La6CuAu5 in Immm; r2SCAN meta-GGA; interband part of Im ε(ω) at a photon energy of 0.5 eV 33; interband part of Im ε(ω) at a photon energy of 0.75 eV 26; interband part of Im ε(ω) at a photon energy of 1 eV 22; interband part of Im ε(ω) at a photon energy of 1.25 eV 18; interband part of Im ε(ω) at a photon energy of 1.5 eV 14; interband part of Im ε(ω) at a photon energy of 2 eV 19
La3Co4Sn13 in Pm-3n; r2SCAN meta-GGA; interband part of Im ε(ω) at a photon energy of 0.5 eV 78; interband part of Im ε(ω) at a photon energy of 0.75 eV 42; interband part of Im ε(ω) at a photon energy of 1 eV 39; interband part of Im ε(ω) at a photon energy of 1.25 eV 41; interband part of Im ε(ω) at a photon energy of 1.5 eV 40; interband part of Im ε(ω) at a photon energy of 2 eV 33